Computed values

| Crystal | Space group | Theory | Remark | γ$_{surf}$ [J/m^2] |
|---|---|---|---|---|
| Hg$_3$P$_2$I$_2$ (01$\bar{1}$2) surface | R$\bar{3}$m | r2SCAN+rVV10 | may be polar | 0.6 |